Formula & Space group & System & Method & Result \\
\hline
wurtzite-derived Zn$_2$PN$_3$ & - & - & HSE & minimum direct CB1–CB2 splitting near the CBM (HSE06, up to 5 eV) 1.89 eV \\
Be1 Ge1 N2 & Pna2$_1$ & carriers: electrons & HSE & minimum direct CB1–CB2 splitting near the CBM (HSE06, up to 5 eV) 1.28 eV \\
tolovkite (IrSbS) & P213 & - & HSE & minimum direct CB1–CB2 splitting near the CBM (HSE06, up to 5 eV) 0.04 eV; HSE06-calculated limited DOS effective mass of electrons 2.228 m_e \\
F8 Sb2 Zn1 & P2$_1$/c & carriers: electrons & HSE & minimum direct CB1–CB2 splitting near the CBM (HSE06, up to 5 eV) 0.09 eV \\
Ba1 Cu2 S4 Sn1 & P3$_1$21 & - & HSE & minimum direct CB1–CB2 splitting near the CBM (HSE06, up to 5 eV) 0.71 eV \\
ZrGe2O6 & P-31m & - & HSE & minimum direct CB1–CB2 splitting near the CBM (HSE06, up to 5 eV) 0.03 eV \\
Al1 Au1 Se2 & I$\bar{4}$2d & - & HSE & minimum direct CB1–CB2 splitting near the CBM (HSE06, up to 5 eV) 1.66 eV \\
Ag2 Sn1 Te4 Zn1 & I$\bar{4}$ & - & HSE & minimum direct CB1–CB2 splitting near the CBM (HSE06, up to 5 eV) 1.54 eV \\
P2 Pt1 Si3 & P1 & - & HSE & minimum direct CB1–CB2 splitting near the CBM (HSE06, up to 5 eV) 0.72 eV \\
AgHg2GaSe4 & Cm & - & HSE & minimum direct CB1–CB2 splitting near the CBM (HSE06, up to 5 eV) 0.88 eV \\
I5 In3 Sn1 & P2$_1$2$_1$2$_1$ & - & HSE & minimum direct CB1–CB2 splitting near the CBM (HSE06, up to 5 eV) 0.03 eV \\
Ga3 P1 Se3 & R3m & - & HSE & minimum direct CB1–CB2 splitting near the CBM (HSE06, up to 5 eV) 0.04 eV; averaged effective mass of the heavier carrier type with the HSE06 hybrid functional 0.43 m_e \\
2H-MoS$_2$ & - & - & HSE & minimum direct CB1–CB2 splitting near the CBM (HSE06, up to 5 eV) 0.00 eV \\
Ag1 Al3 As2 Te2 & P$\bar{4}$m2 & - & HSE & minimum direct CB1–CB2 splitting near the CBM (HSE06, up to 5 eV) 0.09 eV \\
In2 S4 Te1 & I4/m & - & HSE & minimum direct CB1–CB2 splitting near the CBM (HSE06, up to 5 eV) 0.93 eV; averaged effective mass of the heavier carrier type with the HSE06 hybrid functional 2.815 m_e \\
Ag1 In2 P1 Se2 & I$\bar{4}$m2 & - & HSE & minimum direct CB1–CB2 splitting near the CBM (HSE06, up to 5 eV) 1.69 eV \\